At the r2SCAN + SOC level, electrons in the conduction band of Dy2O2Te (I4/mmm) (remark: The undoped crystal's own electrons and holes change the coefficient by 10 μV/K or more up to 10¹⁸ per cm³ at 900 K, and the second set's often at heavier doping and lower temperature too. Those values hang on the gap, and on giving electrons and holes the same relaxation time. r2SCAN usually makes a gap too narrow. In the DFT code and without spin-orbit coupling, HSE06 gives these bands a gap of 1.68 eV) shows a thermopower S with 1e+18 carriers/cm³ at 600 K of -691 μV K⁻¹, a thermopower S with 1e+19 carriers/cm³ at 600 K of -492 μV K⁻¹, a thermopower S with 1e+20 carriers/cm³ at 600 K of -294 μV K⁻¹ and a thermopower S with 1e+21 carriers/cm³ at 600 K of -97 μV K⁻¹.
At the r2SCAN+rVV10 and r2SCAN level, KLaSiS4 (P2_1) shows an elastic modulus c44 of 11.3 GPa, an elastic modulus c55 of 15.7 GPa, an elastic modulus c66 of 12.9 GPa, an elastic modulus c15 of -11.0 GPa, an elastic modulus c25 of 1.2 GPa and an elastic modulus c35 of -0.1 GPa.